| formula | system | theory | remark | infrared intensity (per cell, field normal to the surface) [km/mol] |
|---|---|---|---|---|
| hydroxylated α-cristobalite SiO2(101) (single silanols, 4.9 OH/nm²) | band of the torsion of OH bonded to Si (2 modes per cell) at the reacting site before the step Hf-O-H* + HfCl4 → Hf-O-HfCl3* + HCl (earlier: HfCl4 binds at O-H and loses Cl as HCl, then H2O replaces the grafted group's Cl with OH, releasing HCl (three times)), supercell cross-section 1.6 nm² | PBEsol | not checked against measurements | 34 |
| Si(100)-(2×1) surface made up of H–Si–Si–OH dimers with all OH groups on one side of the row | band of the antisymmetric C-H stretch of CH2 bonded to C and N (the lower in wavenumber of 2 such; one mode per cell) at the reacting site after the step O-H* + Hf(NEtMe)4 → O-Hf(NEtMe)3* + HNEtMe, supercell cross-section 1.2 nm² | PBEsol | not checked against measurements; the product may have lower forms | 35 |